BrHMn3Te2 (space group P2221)
functional: HSE06+D3
net magnetic moment: 0.00 μB per atom